compound  system  method  remark  ⁶⁷Zn quadrupolar coupling constant C_Q [MHz]
InGaZnO<sub>4</sub> (amorphous, quench rate = 270 K/ps)  Zn atom (bonded to 4 O; to 5 O without the defect; 3.92 Å from the defect) at an O vacancy holding one H (charge -1; as H on metal; the missing O was bonded to 1 In, 1 Ga and 2 Zn; nearest metals Ga at 1.9 Å, In at 2.2 Å, Zn at 2.2 Å, Zn at 2.7 Å and Zn at 3.6 Å)  LAK on r2SCAN geometries  such values missed their lab check; a learned potential made the glass; it may ionize in a larger cell; metals trap two of the electrons, and in HSE06 such forms are almost never as stable as charge +1  28.3